Computed values

transition-state theory on rev-vdW-DF2//r²SCAN+rVV10 (no better than guessing on published processes) run on pristine Ru(0001) compared to a-Ta₂O₅ with a surface OH density of 4.7 per nm², initial uptake of bis(ethylcyclopentadienyl)ruthenium after the inhibitor butylphosphonic acid (100 Pa; a layer with a one-molecule gap in each cell wherever it stays), gas-phase precursor at a pressure of 10 Pa (remark: this method missed its lab check on sticking probabilities; first steps on ideal surfaces, not a film's selectivity; one patch of a glass that a learned potential made; the slab has a lower form; this approach missed its lab check on selectivity; uptake on Ru(0001) is rough; uptake on Ta2O5 is rough) finished: log10[uptake rate on Ru(0001) / uptake rate on Ta₂O₅] at 150 °C = -0.5, log10[uptake rate on Ru(0001) / uptake rate on Ta₂O₅] at 250 °C = -1.5